Calculated properties

With r²SCAN+rVV10 with HSE06 band edges, we obtain for Fm-3m GeTe(111) on Fd-3m C(111), fit 3 a valence-band edge of GeTe above that of C of 1.29 eV and a conduction-band edge of GeTe above that of C of -3.73 eV.

With r²SCAN+rVV10 with HSE06 band edges, we obtain for cubic CuBr(110) on cubic Si(110), coincidence cell 3 a valence-band edge of CuBr above that of Si of -0.691 eV and a conduction-band edge of CuBr above that of Si of 0.381 eV.

With r²SCAN+rVV10 with HSE06 band edges, we obtain for P-3m1 La2O3(01-11) on P21/c TaON(100) a valence-band edge of La₂O₃ above that of TaON of -0.412 eV and a conduction-band edge of La₂O₃ above that of TaON of 1.78 eV.

With r²SCAN+rVV10 with HSE06 band edges, we obtain for chalcopyrite-type CuPN₂(110) on rhombohedral MoS₂(0001) a valence-band edge of CuPN₂ above that of MoS₂ of -0.117 eV and a conduction-band edge of CuPN₂ above that of MoS₂ of 1.76 eV.

Calculations on Pnma Sb2Se3(101) on Fm-3m CeO2(110) with r²SCAN+rVV10 with HSE06 band edges yield a valence-band edge of Sb₂Se₃ above that of CeO₂ of 0.580 eV and a conduction-band edge of Sb₂Se₃ above that of CeO₂ of -1.56 eV.

With r²SCAN+rVV10 with HSE06 band edges, we obtain for rhombohedral LiCoO₂(101̄4) on trigonal MgBr₂(0001) a valence-band edge of LiCoO₂ above that of MgBr₂ of 1.76 eV and a conduction-band edge of LiCoO₂ above that of MgBr₂ of 0.550 eV.

Calculations on P213 ZrOS(100) on P63/mmc MoSe2(0001), fit 2 with r²SCAN+rVV10 with HSE06 band edges yield a valence-band edge of ZrOS above that of MoSe₂ of 0.391 eV and a conduction-band edge of ZrOS above that of MoSe₂ of 2.47 eV.

With r²SCAN+rVV10 with HSE06 band edges, we obtain for cubic InP(110) on tetragonal BaWO₄(001), coincidence cell 2 a valence-band edge of InP above that of BaWO₄ of 3.20 eV and a conduction-band edge of InP above that of BaWO₄ of -1.63 eV.

With r²SCAN+rVV10 with HSE06 band edges, we obtain for P3121 BaZnO2(01-12) on I4/mmm Ba2SnO4(001) a valence-band edge of BaZnO₂ above that of Ba₂SnO₄ of 0.396 eV and a conduction-band edge of BaZnO₂ above that of Ba₂SnO₄ of -0.0450 eV.

Calculations on P2/c GdTaO4(001) on Pna21 MgSiN2(010) with r²SCAN+rVV10 with HSE06 band edges (remark: 4f levels left out) yield a valence-band edge of GdTaO₄ above that of MgSiN₂ of -0.751 eV and a conduction-band edge of GdTaO₄ above that of MgSiN₂ of -0.737 eV.

With r²SCAN+rVV10 with HSE06 band edges, we obtain for antifluorite K₂S(110) on orthorhombic Ca₂Si(011) a valence-band edge of K₂S above that of Ca₂Si of -3.01 eV and a conduction-band edge of K₂S above that of Ca₂Si of -0.331 eV.

With r²SCAN+rVV10 with HSE06 band edges, we obtain for matlockite-type NdOCl(001) on trirutile-type MgTa₂O₆(100) (remark: 4f levels left out) a valence-band edge of NdOCl above that of MgTa₂O₆ of 0.497 eV and a conduction-band edge of NdOCl above that of MgTa₂O₆ of 1.99 eV.

Calculations on spinel MgSc₂S₄(100) on tetragonal SnO(001) with r²SCAN+rVV10 with HSE06 band edges yield a valence-band edge of MgSc₂S₄ above that of SnO of -2.39 eV and a conduction-band edge of MgSc₂S₄ above that of SnO of -0.0250 eV.

With r²SCAN+rVV10 with HSE06 band edges, we obtain for cubic NaCl(110) on monoclinic Ga₂O₃(100) a valence-band edge of NaCl above that of Ga₂O₃ of -0.340 eV and a conduction-band edge of NaCl above that of Ga₂O₃ of 2.18 eV.

Calculations on orthorhombic AlInN₂(010) [wurtzite (10-10)] on monoclinic InTaO₄(010) with r²SCAN+rVV10 with HSE06 band edges yield a valence-band edge of AlInN₂ above that of InTaO₄ of 2.21 eV and a conduction-band edge of AlInN₂ above that of InTaO₄ of -0.631 eV.

Calculations on cubic AlP(110) on rhombohedral double perovskite Ba₂BiSbO₆(101̄1) with r²SCAN+rVV10 with HSE06 band edges yield a valence-band edge of AlP above that of Ba₂BiSbO₆ of -0.378 eV and a conduction-band edge of AlP above that of Ba₂BiSbO₆ of -0.814 eV.